First-principles data

* amorphous InGaZnO₄, In atom (bonded to 5 O; 3.89 Å from the defect) at an O vacancy holding one H (charge -1; as H on metal; the missing O was bonded to 3 In; nearest metals In at 1.9 Å, In at 2.0 Å, In at 2.2 Å, Zn at 3.0 Å and In at 3.1 Å): LAK on r2SCAN geometries (remark: such values missed their lab check, which had only other elements; a learned potential made the glass; it may ionize in a larger cell; metals trap two of the electrons, and in HSE06 such forms are almost never as stable as charge +1; the sign means little, as η is near 1) QCC C_Q for In-115 -244 MHz
* amorphous In-Zn oxide (In:Zn = 5:1), In atom (bonded to 5 O at 2.07 to 2.23 Å), defect-free, quenched sample 2: r2SCAN with semicore states (remark: such values missed their lab check, which had only other elements; a learned potential made the glass) QCC C_Q for In-115 155 MHz